Calculated properties

Within r²SCAN+rVV10, BiRhRuO6 (space group #162) is found to have a ΔHf of -1.12 eV per atom.
Within PBEsol+DMFT at 600 K with a fixed double counting, paramagnetic, pyrite-type NiS2 (double counting: fixed, kelvin: 600) is found to have a DMFT mass renormalization of 1.90, an electronic specific heat coefficient γ per formula unit from dynamical mean-field theory of 8.8 mJ/(mol K²), a DMFT long-time local moment along one axis in the paramagnetic state, maximum over sites of 0.50 Bohr magnetons and a maximum instantaneous local moment along a single axis (DMFT) of 1.14 Bohr magnetons.
Within BEEF-vdW, Ni4AlPSe4 (space group #164) (compare: mixture) is found to have an energy of formation ΔEf at the BEEF-vdW level of -0.411 eV per atom, a BEEF-vdW ensemble standard deviation of the formation energy of 0.082 eV per atom, a spread in the energy relative to the mixture of competing phases of 21 meV per atom and a proportion of ensemble members predicting it to be more stable than the competing-phase mixture of 1 %.
NaBaP (space group #194) was studied in the relaxation of a second structure type (r²SCAN), where its DFT band gap in the half-Heusler structure equals 1.56 eV.
VNiP8 (space group P-31c) was studied in r2SCAN, where its mean atomic volume equals 14.7 Å3/atom.
Nb2O2BrF5 (space group #2) was studied in rev-vdW-DF2, where its mass density equals 3.60 g/cm^3 and its formation energy ΔEcp relative to the most competing phases equals 23 meV per atom.
Within r2SCAN, AlTiTaN4 (space group I212121) is found to have a ΔHf of -1.44 eV per atom.
Within r2SCAN, Co2Pd3 (space group R-3m) is found to have a mass density of 10.76 g/cm^3, a formation energy ΔEcp relative to the most competing phases of 74 meV per atom, an E_coh of 4.30 eV per atom and a DOS at the Fermi level of 0.97 per eV per atom.